Relaxed structures from a DFT study of cyclo[CH2CH2CH2CH2CH2] adsorbed on Al/Ru-terminated RuAl(110)

They can include metastable forms and reference structures, such as a clean host or a free molecule. Learned potentials proposed many of the starting structures, and made any amorphous part.

A slab (Al32C5H10Ru32), relaxed in rev-vdW-DF2 with the first 32 atoms held:
79
Lattice="10.3674 0 0 -3.4558 9.7744 0 0 0 25" pbc="T T F"
Ru 0.864 1.222 6
Al 3.456 1.222 6
Ru 6.048 1.222 6
Al 8.639 1.222 6
Al 0 3.665 6
Ru 2.592 3.665 6
Al 5.184 3.665 6
Ru 7.776 3.665 6
Ru -0.864 6.109 6
Al 1.728 6.109 6
Ru 4.32 6.109 6
Al 6.912 6.109 6
Al -1.728 8.553 6
Ru 0.864 8.553 6
Al 3.456 8.553 6
Ru 6.048 8.553 6
Al 0 0 8.116
Ru 2.592 0 8.116
Al 5.184 0 8.116
Ru 7.776 0 8.116
Ru -0.864 2.444 8.116
Al 1.728 2.444 8.116
Ru 4.32 2.444 8.116
Al 6.912 2.444 8.116
Al -1.728 4.887 8.116
Ru 0.864 4.887 8.116
Al 3.456 4.887 8.116
Ru 6.048 4.887 8.116
Ru -2.592 7.331 8.116
Al 0 7.331 8.116
Ru 2.592 7.331 8.116
Al 5.184 7.331 8.116
Ru 0.861 1.221 10.207
Al 3.455 1.223 10.213
Ru 6.048 1.22 10.211
Al 8.642 1.224 10.222
Al 0 3.665 10.231
Ru 2.591 3.669 10.207
Al 5.184 3.666 10.213
Ru 7.776 3.661 10.206
Ru -0.86 6.109 10.206
Al 1.726 6.106 10.222
Ru 4.319 6.111 10.21
Al 6.913 6.108 10.214
Al -1.728 8.552 10.213
Ru 0.866 8.553 10.21
Al 3.456 8.553 10.209
Ru 6.045 8.553 10.21
Al 0 0 12.334
Al 5.178 0.004 12.339
Al 1.732 2.44 12.314
Ru 4.323 2.445 12.305
Al 6.915 2.443 12.333
Ru 9.502 2.436 12.335
Ru 0.871 4.891 12.335
Al 3.456 4.888 12.334
Ru 6.047 4.885 12.306
Al 8.637 4.889 12.308
Ru -2.59 7.332 12.306
Al 0.002 7.328 12.332
Ru 2.601 7.343 12.301
Al 5.191 7.325 12.338
Ru -0.864 9.771 12.305
Ru 4.311 9.762 12.301
H -0.812 2.608 14.405
H 0.717 4.792 14.403
H 1.467 2.642 15.341
H 7.832 3.976 15.332
H -1.166 5.934 15.317
C -0.738 2.724 15.533
C 0.631 4.684 15.531
H 9.36 1.742 15.945
C 0.675 3.195 15.871
H 1.46 5.275 15.944
C 8.713 3.873 15.985
C -0.765 5.149 15.979
H 0.854 3.071 16.955
H 8.334 3.671 16.999
H -0.707 5.587 16.987

A slab (Al32C5H10Ru32), relaxed in rev-vdW-DF2 with the first 32 atoms held:
79
Lattice="10.3674 0 0 -3.4558 9.7744 0 0 0 25" pbc="T T F"
Ru 0.864 1.222 6
Al 3.456 1.222 6
Ru 6.048 1.222 6
Al 8.639 1.222 6
Al 0 3.665 6
Ru 2.592 3.665 6
Al 5.184 3.665 6
Ru 7.776 3.665 6
Ru -0.864 6.109 6
Al 1.728 6.109 6
Ru 4.32 6.109 6
Al 6.912 6.109 6
Al -1.728 8.553 6
Ru 0.864 8.553 6
Al 3.456 8.553 6
Ru 6.048 8.553 6
Al 0 0 8.116
Ru 2.592 0 8.116
Al 5.184 0 8.116
Ru 7.776 0 8.116
Ru -0.864 2.444 8.116
Al 1.728 2.444 8.116
Ru 4.32 2.444 8.116
Al 6.912 2.444 8.116
Al -1.728 4.887 8.116
Ru 0.864 4.887 8.116
Al 3.456 4.887 8.116
Ru 6.048 4.887 8.116
Ru -2.592 7.331 8.116
Al 0 7.331 8.116
Ru 2.592 7.331 8.116
Al 5.184 7.331 8.116
Ru 0.866 1.222 10.21
Al 3.456 1.222 10.209
Ru 6.045 1.222 10.21
Al 8.64 1.222 10.213
Al -0.001 3.666 10.214
Ru 2.593 3.663 10.21
Al 5.185 3.668 10.222
Ru 7.771 3.665 10.206
Ru -0.865 6.113 10.206
Al 1.728 6.109 10.213
Ru 4.32 6.106 10.207
Al 6.911 6.109 10.231
Al -1.73 8.55 10.222
Ru 0.863 8.555 10.21
Al 3.457 8.552 10.213
Ru 6.051 8.553 10.207
Al 0 0.001 12.335
Ru 2.6 0.013 12.301
Ru 7.775 0.004 12.305
Al 1.72 2.449 12.338
Ru 4.311 2.431 12.301
Al 6.91 2.446 12.332
Ru 9.501 2.442 12.306
Al -1.725 4.886 12.305
Ru 0.865 4.89 12.306
Al 3.455 4.887 12.335
Ru 6.04 4.883 12.334
Ru -2.591 7.339 12.334
Al -0.003 7.332 12.332
Ru 2.588 7.33 12.305
Al 5.179 7.334 12.316
Al 1.734 9.77 12.339
H 6.214 4.97 14.403
H 7.754 7.149 14.403
H 8.102 3.808 15.285
H -0.887 5.759 15.285
H 5.489 7.117 15.37
C 6.316 5.068 15.531
C 7.696 7.021 15.53
C 6.284 6.555 15.884
H -2.392 7.997 15.949
H 5.49 4.478 15.95
C 7.715 4.592 15.956
C -1.755 5.862 15.956
H 7.669 4.149 16.963
H -1.354 6.053 16.963
H 6.122 6.669 16.971

A slab (Al32C5H10Ru32), relaxed in rev-vdW-DF2 with the first 32 atoms held:
79
Lattice="10.3674 0 0 -3.4558 9.7744 0 0 0 25" pbc="T T F"
Ru 0.864 1.222 6
Al 3.456 1.222 6
Ru 6.048 1.222 6
Al 8.639 1.222 6
Al 0 3.665 6
Ru 2.592 3.665 6
Al 5.184 3.665 6
Ru 7.776 3.665 6
Ru -0.864 6.109 6
Al 1.728 6.109 6
Ru 4.32 6.109 6
Al 6.912 6.109 6
Al -1.728 8.553 6
Ru 0.864 8.553 6
Al 3.456 8.553 6
Ru 6.048 8.553 6
Al 0 0 8.116
Ru 2.592 0 8.116
Al 5.184 0 8.116
Ru 7.776 0 8.116
Ru -0.864 2.444 8.116
Al 1.728 2.444 8.116
Ru 4.32 2.444 8.116
Al 6.912 2.444 8.116
Al -1.728 4.887 8.116
Ru 0.864 4.887 8.116
Al 3.456 4.887 8.116
Ru 6.048 4.887 8.116
Ru -2.592 7.331 8.116
Al 0 7.331 8.116
Ru 2.592 7.331 8.116
Al 5.184 7.331 8.116
Ru 0.865 1.225 10.21
Al 3.458 1.221 10.215
Ru 6.052 1.22 10.21
Al 8.639 1.221 10.223
Al 0 3.666 10.211
Ru 2.59 3.665 10.211
Al 5.184 3.663 10.212
Ru 7.777 3.665 10.211
Ru -0.863 6.108 10.213
Al 1.729 6.111 10.223
Ru 4.316 6.104 10.201
Al 6.912 6.11 10.214
Ru 0.865 8.549 10.21
Al -1.727 8.553 10.214
Al 3.456 8.552 10.226
Ru 6.049 8.558 10.201
Al 5.172 0.007 12.321
Al 10.362 0.004 12.327
Al 1.736 2.439 12.34
Al 6.918 2.44 12.337
Ru -0.853 2.456 12.307
Ru 4.321 2.452 12.306
Ru 0.857 4.877 12.307
Al 3.451 4.892 12.331
Ru 6.044 4.88 12.304
Al 8.632 4.891 12.339
Ru -2.588 7.333 12.309
Al 0.004 7.329 12.341
Ru 2.591 7.332 12.328
Al 5.193 7.322 12.28
Ru -0.87 9.772 12.307
Ru 4.318 9.772 12.329
H 4.349 9.434 14.38
H 3.09 7.451 14.488
H 6.415 7.756 14.993
H 4.811 5.987 15.236
C 4.059 9.183 15.448
C 3.494 7.751 15.495
H 6.799 0.183 15.754
C 4.668 6.836 15.927
H 9.499 0.183 16.02
C 5.91 7.747 15.98
H 2.64 7.676 16.184
C 5.348 9.142 16.275
H 6.655 7.41 16.715
H 4.465 6.406 16.92
H 5.103 9.236 17.348

A slab (Al32C5H10Ru32), relaxed in rev-vdW-DF2 with the first 32 atoms held:
79
Lattice="10.3674 0 0 -3.4558 9.7744 0 0 0 25" pbc="T T F"
Ru 0.864 1.222 6
Al 3.456 1.222 6
Ru 6.048 1.222 6
Al 8.639 1.222 6
Al 0 3.665 6
Ru 2.592 3.665 6
Al 5.184 3.665 6
Ru 7.776 3.665 6
Ru -0.864 6.109 6
Al 1.728 6.109 6
Ru 4.32 6.109 6
Al 6.912 6.109 6
Al -1.728 8.553 6
Ru 0.864 8.553 6
Al 3.456 8.553 6
Ru 6.048 8.553 6
Al 0 0 8.116
Ru 2.592 0 8.116
Al 5.184 0 8.116
Ru 7.776 0 8.116
Ru -0.864 2.444 8.116
Al 1.728 2.444 8.116
Ru 4.32 2.444 8.116
Al 6.912 2.444 8.116
Al -1.728 4.887 8.116
Ru 0.864 4.887 8.116
Al 3.456 4.887 8.116
Ru 6.048 4.887 8.116
Ru -2.592 7.331 8.116
Al 0 7.331 8.116
Ru 2.592 7.331 8.116
Al 5.184 7.331 8.116
Ru 0.86 1.221 10.205
Al 3.455 1.222 10.213
Ru 6.049 1.22 10.21
Al 8.641 1.224 10.222
Al 0 3.666 10.231
Ru 2.592 3.67 10.205
Al 5.184 3.665 10.213
Ru 7.777 3.662 10.208
Ru -0.86 6.109 10.208
Al 1.726 6.106 10.222
Ru 4.319 6.111 10.21
Al 6.913 6.108 10.213
Al -1.728 8.552 10.213
Ru 0.866 8.552 10.21
Al 3.456 8.553 10.209
Ru 6.045 8.552 10.21
Al -0.001 0.002 12.331
Al 5.176 0.005 12.338
Al 1.731 2.442 12.303
Ru 4.321 2.446 12.305
Al 6.911 2.442 12.335
Ru 9.496 2.44 12.334
Ru 0.865 4.895 12.335
Al 3.453 4.888 12.331
Ru 6.044 4.886 12.305
Al 8.635 4.89 12.318
Ru -2.592 7.334 12.305
Al 0.001 7.331 12.335
Ru 2.601 7.343 12.301
Al 5.19 7.326 12.34
Ru -0.866 9.773 12.306
Ru 4.311 9.762 12.301
H -0.667 2.502 14.402
H 0.862 4.687 14.403
H 1.24 1.341 15.244
H 2.608 3.298 15.25
H -1.39 4.633 15.399
C -0.551 2.589 15.528
C 0.819 4.549 15.53
C 0.856 2.115 15.93
C 1.747 3.39 15.932
C -0.585 4.071 15.898
H 9 1.99 15.953
H 1.1 5.522 15.954
H 0.827 1.66 16.931
H 2.16 3.573 16.936
H -0.733 4.174 16.988
